| compound | space group | case | method | result |
|---|---|---|---|---|
| Y6Ir5Al7 | P63/mcm | - | r2SCAN | mean Bader basin volume V_Bader of Y 15.0 Å3; mean Bader basin volume V_Bader of Ir 33.1 Å3; mean Bader basin volume V_Bader of Al 10.8 Å3 |
| C2H4O | P21/c | - | r2SCAN+rVV10 shifted to the HSE06 gap | threshold energy for direct absorption of 1 per micrometer 7.66 eV; computed onset energy in excess of the band gap E_g 0.27 eV; threshold energy for direct absorption of 10 per micrometer 8.10 eV; α_dir(589 nm) 0.00 per μm; photovoltaic efficiency limit of a 0.5 μm film from direct optical transitions 0.0 % |
| Ba3InGa4 | C2/m | - | r2SCAN | reflectivity (450 nm) 43 %; reflectivity (550 nm) 47 %; reflectivity (633 nm) 51 %; reflectivity (650 nm) 52 % |
| WNi4Pt3 | C2/m | - | r2SCAN | NN Ni–Pt separation 2.57 Å; NN W–Ni separation 2.59 Å |
| C9H5ClINO | P21/c | - | r2SCAN+rVV10 | 2p orbital population per C atom (occupied states) 2.7; DOS-weighted average of E − E_VBM over occupied C 2p states -4.96 eV; 1s orbital population per H atom (occupied states) 0.7; DOS-weighted average of E − E_VBM over occupied H 1s states -5.78 eV; 2p orbital population per O atom (occupied states) 3.9; DOS-weighted average of E − E_VBM over occupied O 2p states -5.90 eV |
| SrGd2PtO5 | P4/mbm | recoil-free γ-ray resonance absorption by gadolinium-155 | r2SCAN | δ(Gd) relative to the SmPd3 source 0.54 mm/s; eQV_zz(Gd) 3.85 mm/s; electric field gradient V_zz at Gd 8.74 ×10²¹ V/m²; η of the EFG at Gd 0.42 |
| RbCaAcCl6 | P-31c | - | r2SCAN+rVV10 | convex hull distance ΔE_hull 100 meV per atom; E_coh 4.33 eV/atom; D_calc 3.01 g cm⁻³; ΔE_f with SOC -2.685 eV/atom |
| Rb2NpO4 | I4/mmm | - | r2SCAN | total magnetic moment per atom 0.0 Bohr magnetons per atom |
| Ag3In2Sn | Cmcm | - | r2SCAN | ε_2^inter(3 eV) 8.1; ε_2^inter(5 eV) 3.0 |
| Fe2Co2Ge | R-3m | - | r2SCAN | NN Fe–Co separation 2.44 Å; NN Co–Ge separation 2.46 Å |
| ZnZr8N4 | I4/m | - | r2SCAN | CIELAB lightness 76; CIELAB a* (+ red, − green) 2; CIE 1976 b* coordinate 5; C* 5 |
| Ti6RhGa | Amm2 | - | r2SCAN | elastic stiffness C11 189 GPa; elastic stiffness C12 126 GPa; elastic stiffness C13 94.9 GPa; elastic stiffness C22 172 GPa; elastic stiffness C23 94.5 GPa; elastic stiffness C33 178 GPa |